- B3AlN4 in Amm2: PET-OMat-S (machine-learned potential) (remark: without LO-TO splitting) ω_max(Γ) 1048 cm⁻¹
- Cs2AgAuSe2 in #187: WC (remark: without LO-TO splitting) ω_max(Γ) 161 cm⁻¹
- VPdS2 in #187: PBEsol (remark: without LO-TO splitting) ω_max(Γ) 541 cm⁻¹
- WTiNb2O8 in #8: PET-OMat-S (machine-learned potential) (remark: without LO-TO splitting) ω_max(Γ) 815 cm⁻¹
- Mg2InAl2 in #10: HSE06 (remark: without LO-TO splitting) ω_max(Γ) 349 cm⁻¹
- SrPdO3 in P63/mmc: PBEsol (remark: without LO-TO splitting) ω_max(Γ) 621 cm⁻¹
- C8H16N2O8S2 in #2: rVV10 (remark: doubtful: the cell isn't fully relaxed; without LO-TO splitting) ω_max(Γ) 3267 cm⁻¹
- LiTiSn2O6 in #87: SevenNet-0 (machine-learned potential) (remark: without LO-TO splitting) ω_max(Γ) 861 cm⁻¹
- γ-zirconium monohydride: PET-MAD-S 1.6 (machine-learned potential) (remark: without LO-TO splitting) ω_max(Γ) 1438 cm⁻¹
- YNbIr2Sb2 in #31: PET-MAD-S 1.6 (machine-learned potential) (remark: without LO-TO splitting) ω_max(Γ) 233 cm⁻¹
- Na3Zn in Fm-3m: PET-OMAD-S (machine-learned potential) (remark: without LO-TO splitting) ω_max(Γ) 150 cm⁻¹
- Co4Pd3Pt2 in #12: EAM (force field) (remark: without LO-TO splitting) ω_max(Γ) 236 cm⁻¹
- Sc2ZnAl in P4/mmm: PBEsol (remark: without LO-TO splitting) ω_max(Γ) 279 cm⁻¹
- Sr4PdAg3 in #166: PBEsol (remark: without LO-TO splitting) ω_max(Γ) 132 cm⁻¹
- Fe2CoPt in #187: EAM (force field) (remark: without LO-TO splitting) ω_max(Γ) 280 cm⁻¹
- Sr2AuSn in Amm2: HSEsol (remark: without LO-TO splitting) ω_max(Γ) 154 cm⁻¹
- Hg3Zn5S6Se2 in #156: MACE-MPA-0 (machine-learned potential) (remark: without LO-TO splitting) ω_max(Γ) 297 cm⁻¹
- Ba2MnSeO6 in P4/mmm: MACE-MPA-0 (machine-learned potential) (remark: not the ground state; without LO-TO splitting) ω_max(Γ) 496 cm⁻¹
- LiZrPd2 in P63/mmc: HSE06 (remark: without LO-TO splitting) ω_max(Γ) 442 cm⁻¹
- Ge5CdSe4Te2 in #25: PET-OMAD-S (machine-learned potential) (remark: without LO-TO splitting) ω_max(Γ) 144 cm⁻¹
- CdH2F4 in #70: PBEsol (remark: without LO-TO splitting) ω_max(Γ) 1685 cm⁻¹
- Rb2LiInH6 in #225: r2SCAN (remark: without LO-TO splitting) ω_max(Γ) 1360 cm⁻¹
- C3H20N4S10 in #42: MACE-MPA-0+D3(BJ) (machine-learned potential) (remark: without LO-TO splitting) ω_max(Γ) 3142 cm⁻¹
- FeCo2Ga in #123: LDA (remark: without LO-TO splitting) ω_max(Γ) 307 cm⁻¹